Computed values

Pd<sub>5</sub>PtBi<sub>2</sub> in Pbam by r²SCAN => 6p orbital population per Bi atom (occupied states) 3.0, E<sub>F</sub>-referenced center of mass of the occupied Bi 6p partial DOS -4.86 eV
C8H14O10S2 in P21 by r²SCAN+rVV10 => 3p orbital population per S atom (occupied states) 1.4, band center ε_3p − E<sub>VBM</sub> of occupied S states -6.60 eV